(11-20) CrCdTlCl6 surface (space group P312), 13.0 Å thick layer by DFT (PBEsol) -> maximum atom-resolved spin moment 2.714 μB
Ni3Ge2 (space group R-3m), (0001) surface, 12.2 Å film by r2SCAN meta-GGA -> N(E) within ~0.2 eV of EF 0.593 states/eV per atom
(010) NiPtCo4Fe4 surface (space group Amm2), 7.2 Å thick layer by PET-OMat-S (machine-learned potential) -> specific surface energy 2.36 J/m2
(100) Pd2BaGeAs surface (space group I4/mmm), 6.6 Å thick layer by r2SCAN meta-GGA -> specific surface energy 0.97 J/m2
W3Ti (space group R-3m) by vdW-DF3-opt2 -> N(E) within ~0.4 eV of EF 0.830 states/eV per atom
chalcopyrite AgAlSe2 (space group I-42d), Pd substituting for Ag, 1 in 10 by TASK -> net spin magnetic moment per cell 0.991 μB, maximum atom-resolved spin moment 0.628 μB
TaLaCa2O6 (space group R-3), Zr replacing Ta (ZrTa), on 1 of 7 sublattice sites by HSE06 hybrid DFT -> energy of substitution 2.38 eV
SrS6 (space group C2/c) by MACE-MPA-0 (machine-learned potential) -> B0 13 GPa
Au3In4Sb2 (space group Immm), (010) surface, 4.7 Å film by HSE06 hybrid DFT -> computed bandgap 0.00 eV
(10-10) Bi2AgPt surface (space group P-3m1), 7.7 Å thick layer by r2SCAN meta-GGA -> specific surface energy 0.59 J/m2
BiSbAsP (space group P1) by r2SCAN meta-GGA -> formation energy per atom 0.05 eV per atom
ordered InP0.5Sb0.5 (space group P1), neutral P-on-Sb antisite defect (PSb) (site 2 of 2), 36-atom supercell, referenced to the pure elements by r2SCAN meta-GGA -> formation energy -0.09 eV
Ni2RuW (space group P4/mmm), neutral H interstitial defect (H_i), 32-atom supercell, referenced to the pure elements by DFT (PBEsol) -> formation energy 0.10 eV
CdCu3Fe4O12 (space group Im-3), neutral Cu-on-Fe antisite defect (CuFe), 40 atoms per supercell by r2SCAN meta-GGA (remark: doubtful) -> average outward movement of the atoms coordinating the defect site 0.079 angstrom, maximum displacement of a host atom from its unrelaxed position 0.081 angstrom
(100) AlIn4PAs4 surface (space group I-4m2), 8.4 Å thick layer by HSE06 hybrid DFT -> mean NN distance 2.545 angstrom, film thickness (nucleus to nucleus) 6.942 angstrom, shortest interatomic distance d_min 2.431 angstrom
(101) Zn3Fe4 surface (space group I4/mmm), 8.6 Å thick layer by r2SCAN meta-GGA -> specific surface energy 1.90 J/m2